amorphous SiO2 with 4.1 OH per nm², etch step (*O)SiF3 + HF(g) + MeOH(g) → *OH + CH3OH(g) + SiF4(g) (HF breaking the last Si-O back bond, with MeOH as the proton's relay; once the site has reacted with 2 HF), at the Si that starts bonded to F at 1.56, F at 1.57, F at 1.57 and O at 1.60 Å, whose 1.60 Å bond breaks, 1.45 nm² cell by r²SCAN+rVV10 (remark: one patch of a glass that a learned potential made; one site of one small amorphous model; the surface is metastable, as it has a lower form) -> zero-point correction to the co-adsorption energy of both molecules before reaction 0.14 eV, zero-point correction to the reaction energy (from the separated reactants to the separated products) 0.06 eV